{"compound": "Cd4SeTe3", "space_group": "Cc", "method": "PET-OMat-S (machine-learned potential)", "formation energy from the elements [eV atom⁻¹]": -0.49}
{"compound": "normal spinel CuGa2O4", "method": "WC", "remark": "doubtful: it includes the strain energy of another functional's geometry", "formation energy from the elements [eV atom⁻¹]": -1.50, "measured": "formation enthalpy -1228 kJ/mol (298 K)"}
{"compound": "In3PAs2", "space_group": "Imm2", "method": "rSCAN", "remark": "doubtful: it includes the strain energy of another functional's geometry", "formation energy from the elements [eV atom⁻¹]": -0.39}
{"compound": "Li2VSe2", "space_group": "P-4m2", "method": "WC", "remark": "doubtful: it includes the strain energy of another functional's geometry", "formation energy from the elements [eV atom⁻¹]": -0.82}
{"compound": "TaMoSe3Te", "space_group": "P3m1", "method": "SCAN", "remark": "doubtful: it includes the strain energy of another functional's geometry", "formation energy from the elements [eV atom⁻¹]": -0.59}
{"compound": "NaLaTi2Se6", "space_group": "P4/mmm", "method": "GGA-PBE", "remark": "doubtful: it includes the strain energy of another functional's geometry", "formation energy from the elements [eV atom⁻¹]": -1.13}
{"compound": "Gd3ReO7", "space_group": "Cmcm", "method": "PBE+U", "formation energy from the elements [eV atom⁻¹]": -3.28}
{"compound": "Zr2Al3C4", "space_group": "P6_3/mmc", "method": "r²SCAN", "formation energy from the elements [eV atom⁻¹]": -0.66}
{"compound": "Ti6AlSiC4", "space_group": "P-6m2", "method": "r²SCAN", "remark": "doubtful: it includes the strain energy of another functional's geometry", "formation energy from the elements [eV atom⁻¹]": -0.95}
{"compound": "CdHgSe2", "space_group": "P4/mmm", "system": "started as Amm2", "method": "r²SCAN", "formation energy from the elements [eV atom⁻¹]": -0.37}
{"compound": "LiCaPb2", "space_group": "F-43m", "method": "r²SCAN", "remark": "doubtful: it includes the strain energy of another functional's geometry", "formation energy from the elements [eV atom⁻¹]": -0.28}
{"compound": "BaCoP2O7", "space_group": "P-1", "method": "PBE+U", "formation energy from the elements [eV atom⁻¹]": -2.78}
{"compound": "WN", "space_group": "P63/mmc", "method": "GGA-PBE", "formation energy from the elements [eV atom⁻¹]": -0.38, "measured": "WN (δ, WC-type, P-6m2): formation enthalpy -24.5 kJ/mol, or -0.127 eV/atom (298 K)"}
{"compound": "InGa2AlSb4", "space_group": "Pm", "method": "DFT-LDA", "formation energy from the elements [eV atom⁻¹]": -0.10}
{"compound": "Ag5Au3Sb4", "space_group": "Pmm2", "method": "GGA-PBEsol", "formation energy from the elements [eV atom⁻¹]": 0.05}
{"compound": "NaInTe2", "space_group": "I4/mcm", "method": "GGA-PBE", "remark": "doubtful: it includes the strain energy of another functional's geometry", "formation energy from the elements [eV atom⁻¹]": -0.57}
{"compound": "BiSbSeTe2", "space_group": "P2_1/m", "method": "PBE+D3(BJ)", "formation energy from the elements [eV atom⁻¹]": -0.22}
{"compound": "GeZr2O6", "space_group": "Immm", "method": "MACE-MPA-0 (machine-learned potential)", "formation energy from the elements [eV atom⁻¹]": -2.69}
{"compound": "Al4B4Sb5As3", "space_group": "P3m1", "method": "GGA-PBE", "formation energy from the elements [eV atom⁻¹]": 0.17}
{"compound": "Mg2SSe", "space_group": "R3m", "method": "PET-OMat-S (machine-learned potential)", "formation energy from the elements [eV atom⁻¹]": -1.33}
{"compound": "Re4Ag", "space_group": "I4/mmm", "method": "GGA-PBE", "remark": "doubtful: it includes the strain energy of another functional's geometry", "formation energy from the elements [eV atom⁻¹]": 0.38}
{"compound": "HfMoO5", "space_group": "I4mm", "method": "LAK", "remark": "doubtful: it includes the strain energy of another functional's geometry", "formation energy from the elements [eV atom⁻¹]": -2.74}
{"compound": "HfZrTiN3", "space_group": "P-3m1", "system": "ordered, space group P-3m1, 33% unlike pairs", "method": "PET-OMAD-S (machine-learned potential)", "formation energy from the elements [eV atom⁻¹]": -1.93}
{"compound": "ZrRu2N3", "space_group": "I4/mmm", "method": "optB88-vdW", "remark": "doubtful: it includes the strain energy of another functional's geometry", "formation energy from the elements [eV atom⁻¹]": -0.30}
{"compound": "TiSiO4", "space_group": "I4_1md", "method": "DFT-LDA", "formation energy from the elements [eV atom⁻¹]": -3.35}
{"compound": "Ti3Ta2Nb2N7", "space_group": "R3m", "method": "PET-OMAD-S (machine-learned potential)", "formation energy from the elements [eV atom⁻¹]": -1.50}
{"compound": "CaMgO2", "space_group": "Imma", "method": "GGA-PBE", "formation energy from the elements [eV atom⁻¹]": -2.73}
{"compound": "PtNi3Si4", "space_group": "Pm", "method": "SevenNet-0 (machine-learned potential)", "formation energy from the elements [eV atom⁻¹]": -0.55}
{"compound": "Pt5SnPb", "space_group": "P4/mmm", "method": "PET-MAD-S 1.6 (machine-learned potential)", "formation energy from the elements [eV atom⁻¹]": -0.22}
{"compound": "Ca2Hg3Si", "space_group": "R-3m", "method": "PBE+D3(BJ)", "formation energy from the elements [eV atom⁻¹]": -0.29}
{"compound": "RuAg", "space_group": "P-6m2", "method": "GGA-PBE", "formation energy from the elements [eV atom⁻¹]": 0.58}
{"compound": "MoMn", "space_group": "P4/mmm", "method": "PET-OMat-S (machine-learned potential)", "formation energy from the elements [eV atom⁻¹]": 0.11}